Computed values

Hf3RhCu2Al3 [P31m] by r2SCAN+rVV10 => average DOS within approximately ±0.4 eV of the Fermi level 0.566 states/eV per atom
BiY4As2Se [P2/m], neutral V_As (site 1 of 2), 32-atom cell by r2SCAN => average DOS within approximately ±0.4 eV of the Fermi level 0.308 states/eV per atom
C49 zirconium disilicide, Sc_Zr, 25% Sc by rev-vdW-DF2 (remark: doubtful: the average over energy may be far from the value at the Fermi level itself, and can even change the other way) => average DOS within approximately ±0.4 eV of the Fermi level 0.205 states/eV per atom
Y3MnAl3Ge2 [P-62m] by PBEsol => average DOS within approximately ±0.4 eV of the Fermi level 0.512 states/eV per atom, spin polarisation in the vicinity of the Fermi level -48.60 %, max. atomic spin moment ms 1.921 μB, magneto-crystalline anisotropy energy per atom (positive values indicate an easy axis) -0.030 meV/atom, MCA energy density (+ easy axis, − easy plane) -0.254 MJ/m³, orbital part of the moment on the most strongly magnetic element 0.044 μB
scandium digermanide [Cmcm], Al_Ge (next to 2 Ge and 6 Sc), 1 in 36 by r2SCAN => average DOS within approximately ±0.4 eV of the Fermi level 0.386 states/eV per atom
SnGe13 [Imm2], neutral V_Ge (site 1 of 7), 28-atom cell by HSE06 => average DOS within approximately ±0.4 eV of the Fermi level 0.117 states/eV per atom
palladium(II) selenide [P6_3/mmc] by vdW-DF3-opt1 => average DOS within approximately ±0.4 eV of the Fermi level 0.549 states/eV per atom
CoRuY2Si2 [P-4m2], neutral H_i, 24-atom cell by WC => average DOS within approximately ±0.4 eV of the Fermi level 0.562 states/eV per atom
4H-BaCrO3 [P63/mmc], neutral Cr vacancy, 40-atom cell by r2SCAN (remark: not the ground state) => average DOS within approximately ±0.4 eV of the Fermi level 0.346 states/eV per atom, spin polarisation in the vicinity of the Fermi level 99.42 %, total spin moment per cell 10 μB, max. atomic spin moment ms 1.998 μB
Al4ZnNi2Hf [I4/mmm] by PBEsol => average DOS within approximately ±0.4 eV of the Fermi level 0.381 states/eV per atom
Ta4Hf2C5 [C2/m], N_C (next to 6 Hf), 1 in 15 by r2SCAN => average DOS within approximately ±0.4 eV of the Fermi level 0.281 states/eV per atom
A15 IrNb3, Si_Ir, 1 in 8 by r2SCAN => average DOS within approximately ±0.4 eV of the Fermi level 0.679 states/eV per atom